Formula, Symmetry, Theory, Result, experiment
NiGeSe, "P21/c, No. 14", r2SCAN, K_0 109 GPa, -
iridium indium boride (Ir2In2B), "Immm, No. 71", r2SCAN, plasma frequency 5.56 eV; root-mean-square Fermi velocity 8.19 ×10⁵ m/s; ρ_0 × λ 13.7 ×10⁻¹⁶ Ω m²; plasma frequency along the direction where it is lowest 4.01 eV; plasma frequency along the direction where it is highest 7.16 eV; ρ_0λ along the best axis 8.53 ×10⁻¹⁶ Ω m², -
HgTi(AsO4)2, "C2/m, No. 12", r2SCAN, mean Bader charge on mercury atoms 1.18 e; mean Bader charge on titanium atoms 2.44 e; mean Bader charge on arsenic atoms 2.88 e; mean Bader charge on oxygen atoms -1.17 e, -
La-Au-Al compound La2Au6Al3, "R-3c, No. 167", r2SCAN, N(E_F) 0.50 per eV per atom, -
MgSnGe2O6, "C2/c, No. 15", r2SCAN, Ge–O nearest-neighbor distance 1.72 Å; Mg–O nearest-neighbor distance 1.97 Å; Sn–O nearest-neighbor distance 2.09 Å, -
Sc6MoSb2, P-62m, r2SCAN, "absorption cross section per particle volume (C_abs/V) for a small sphere immersed in water, 400 to 700 nm 15 μm²/μm³; absorption cross section per particle volume (C_abs/V) for a small sphere immersed in water, 700 to 1350 nm 4.3 μm²/μm³", -
GeO2, "C2, No. 5", r2SCAN, elastic shear modulus 18.2 GPa; elastic modulus 45.1 GPa; Poisson's ratio 0.24; density 3.58 g/cc; modulus of hydrostatic compression 28.0 GPa; elastic anisotropy (universal index) 0.93, "GeO2 (amorphous): Poisson's ratio 0.21, density 3.65 g/cm³ (293 K); GeO2 (amorphous, vitreous): shear modulus 18.1 GPa (298 K), Young's modulus 45 GPa (77 K); GeO2 (rutile, P42/mnm): bulk modulus 258 GPa (K' assumed 7)"
MnGaO3, Cmcm, r2SCAN+U, single-crystal elastic constant C11 367 GPa; single-crystal elastic constant C12 152 GPa; single-crystal elastic constant C13 110 GPa; single-crystal elastic constant C22 285 GPa; single-crystal elastic constant C23 110 GPa; single-crystal elastic constant C33 288 GPa, -
cobalt phosphide (CoP), "Cmc21, No. 36", r2SCAN, N_3d(E_F) of Co in states/(eV·Co atom) 0.62; N_3p(E_F) of P in states/(eV·P atom) 0.15, -
V-W-Cr compound V2WCr3, "Cmmm, No. 65", r2SCAN, K_0 169 GPa, -
lanthanum nickel oxide (LaNiO3), "Imma, No. 74", r2SCAN+U, magnetic moment 0.20 μB/atom, -
Ca-Ag-Al compound CaAgAl6, "P4/mmm, No. 123", r2SCAN, "ε″ (interband, 3 eV) 22; ε″ (interband, 5 eV) 3.4", -
Sr2YCu2NbO8, "P4/mmm, No. 123", r2SCAN, Y 4d orbital occupancy per atom 1.2; DOS-weighted average of E − E_VBM over occupied Y 4d states -3.67 eV; Cu 3d orbital occupancy per atom 9.2; DOS-weighted average of E − E_VBM over occupied Cu 3d states -2.45 eV; Nb 4d orbital occupancy per atom 2.5; DOS-weighted average of E − E_VBM over occupied Nb 4d states -5.17 eV, -
thallium cerium uranium sulfide (Tl3Ce3US8), "R-3m, No. 166", r2SCAN+rVV10, ΔE to next VB (same spin) 0.00 eV; depth of the opposite-spin valence-band top below the VBM 1.21 eV, -
cesium palladium cadmium hydride (Cs2PdCdH6), "Fm-3m, No. 225", HSE06, computed energy gap 1.98 eV, -
MgCu3, Pm-3m, r2SCAN, unscreened free-electron (Drude) plasma energy 8.85 eV; ħω of the lowest plasmon 9.86 eV; negative of the ratio of the real to the imaginary part of the permittivity at 633 nm 3.6; solar-weighted absorptance of an optically thick sample 19 %; T_vis of a 10 nm film 52 %; average imaginary part of the interband relative permittivity (800–2500 nm) 5.0, -
Zr8C3O2, "C2/m, No. 12", r2SCAN, N_4d(E_F) of Zr in states/(eV·Zr atom) 0.67; N_2p(E_F) of C in states/(eV·C atom) 0.12; N_2p(E_F) of O in states/(eV·O atom) 0.062, -
dysprosium manganese germanide (DyMn2Ge2), "I4/mmm, No. 139", r2SCAN, mean Bader charge on dysprosium atoms 1.61 e; mean Bader charge on manganese atoms 0.40 e; mean Bader charge on germanium atoms -1.20 e, -
CuHF3, "P21/c, No. 14", HSE06, size of the largest magnetic moment inside any copper atomic sphere 0.82 μB, -
cesium copper hafnium fluoride (Cs2Cu3HfF12), "R-3m, No. 166", r2SCAN+U, largest sphere-integrated spin magnetisation 0.80 μB, -
Ni-Pd-Ag-In compound NiPdAgIn, "F-43m, No. 216", r2SCAN, Ni–Ag nearest-neighbor distance 2.72 Å; Ni–In nearest-neighbor distance 2.72 Å; Pd–Ag nearest-neighbor distance 2.72 Å, -
platinum tin telluride (Pt2SnTe3), "P-3m1, No. 164", r2SCAN+rVV10, Pt 5d orbital occupancy per atom 8.8; occupied Pt 5d band centre relative to E_F -4.17 eV; Sn 5s orbital occupancy per atom 1.8; occupied Sn 5s band centre relative to E_F -7.09 eV; Sn 5p orbital occupancy per atom 2.3; occupied Sn 5p band centre relative to E_F -3.53 eV, -
lithium manganese indium fluoride (LiMnInF6), "P42nm, No. 102", r2SCAN+U, ab-plane effective electron mass 0.59 m₀; electron effective mass along c 0.56 m₀, -
Sc-Pd-Ag compound Sc2Pd3Ag4, "C2/m, No. 12", r2SCAN, mean Bader charge on scandium atoms 1.64 e; mean Bader charge on palladium atoms -0.68 e; mean Bader charge on silver atoms -0.30 e, -
lanthanum iridium gallium germanide (La2Ir4Ga3Ge), "P-4m2, No. 115", r2SCAN, elastic shear modulus 37.2 GPa; elastic modulus 103 GPa; Poisson's ratio 0.38; density 11.7 g/cc; modulus of hydrostatic compression 148 GPa; elastic anisotropy (universal index) 0.04, -
cesium lithium protactinium telluride (CsLiPaTe4), "P21/m, No. 11", r2SCAN+rVV10, mean Bader charge on cesium atoms 0.76 e; mean Bader charge on lithium atoms 0.86 e; mean Bader charge on protactinium atoms 1.87 e; mean Bader charge on tellurium atoms -0.87 e, -
Ba2DyReO6, Fm-3m, r2SCAN, Ba 5p orbital occupancy per atom 5.9; occupied Ba 5p band centre relative to E_F -13.22 eV; Dy 5d orbital occupancy per atom 1.4; occupied Dy 5d band centre relative to E_F -4.76 eV; Re 5d orbital occupancy per atom 4.3; occupied Re 5d band centre relative to E_F -5.00 eV, -
MgMnGa2O6, R3, r2SCAN+U, electric field gradient V_zz at Mg 0.60 ×10²¹ V/m²; quadrupole asymmetry parameter for magnesium 0.00; magnitude of C_Q(Mg) 2.90 MHz; position of the highest-frequency peak in the magnesium NQR spectrum 0.871 MHz; electric field gradient V_zz at Mn 0.20 ×10²¹ V/m²; quadrupole asymmetry parameter for manganese 0.13, -
Ti3Te3S, "P21/m, No. 11", HSE06, computed energy gap 0.00 eV, -
Ba-Zn-Al compound BaZn9Al2, "I41/amd, No. 141", r2SCAN, "absorption cross section per particle volume (C_abs/V) for a small sphere immersed in water, 400 to 700 nm 8.5 μm²/μm³; absorption cross section per particle volume (C_abs/V) for a small sphere immersed in water, 700 to 1350 nm 2.5 μm²/μm³", -
Rb3Ta3O6(BO3)2, "P-62m, No. 189", r2SCAN, electric field gradient V_zz at Rb 4.33 ×10²¹ V/m²; quadrupole asymmetry parameter for rubidium 0.76; magnitude of C_Q(Rb) 14.0 MHz; position of the highest-frequency peak in the rubidium NQR spectrum 7.63 MHz; electric field gradient V_zz at Ta -11.4 ×10²¹ V/m²; quadrupole asymmetry parameter for tantalum 0.17, -
Cs3Eu(AsO4)2, "P21/m, No. 11", r2SCAN, E_f -2.08 eV/atom, -